Formula & Symmetry & System & Functional & Remark & Result \\
\hline
4H-SiC & - & complex formed by a Si-on-C antisite defect and an O interstitial, 4H polytype, charge +1, spin 1/2, on the quasi-cubic site of C, about C1 symmetry, nucleus: Si with 4 C at 1.87 to 1.89 Å, 4.63 Å from the atom with the most spin & HSE06 & this charge is never the stable one & net spin on the atom (in its Voronoi cell) 0.044 electrons; net s spin on the atom (in its PAW sphere) 0.006 electrons; net p spin on the atom (in its PAW sphere) 0.018 electrons; net d spin on the atom (in its PAW sphere) 0.007 electrons \\
monoclinic HfO2 & P21/c & Nb on Hf's site next to interstitial N, charge -1, spin 1/2, about C1 symmetry, nucleus: Hf with 7 O at 2.02 to 2.28 Å, 3.28 Å from the atom with the most spin & r²SCAN on HSE06 geometries & this charge is never the stable one & net spin on the atom (in its Voronoi cell) 0.000 electrons \\
cubic C & Fd3̄m & complex formed by O on a lattice site and Sn on a lattice site, charge -1, spin 1/2, about C1 symmetry, nucleus: Sn with 1 O at 1.84 Å and 7 C at 1.92 to 2.56 Å, part of the defect, 2.52 Å from the atom with the most spin & PBEsol on HSE06 geometries & - & net spin on the atom (in its Voronoi cell) 0.007 electrons \\
ZrHfO₄ & Pc & complex formed by F incorporated on the O sublattice and N incorporated on the O sublattice, polar orthorhombic phase, Hf and Zr in alternate (001) planes, charge -1, spin 1/2, on the O site with 1 Hf and 2 Zr at a mean 2.11 Å and the O site with 2 Hf and 2 Zr at a mean 2.19 Å, about C1 symmetry, nucleus: Zr with 7 O at 2.08 to 2.21 Å, 3.31 Å from the atom with the most spin & HSE06 & - & net spin on the atom (in its Voronoi cell) 0.102 electrons; net s spin on the atom (in its PAW sphere) 0.007 electrons; net d spin on the atom (in its PAW sphere) 0.073 electrons \\
diamond cubic Si & Fd-3m & Bi on Si's site next to interstitial N, charge +1, spin 1/2, about Cs symmetry, nucleus: Si with 3 Si at 2.34 Å and 1 Bi at 2.71 Å, 6.0 Å from the atom with the most spin & r²SCAN on HSE06 geometries & sensitive to the k-mesh & net spin on the atom (in its Voronoi cell) 0.175 electrons \\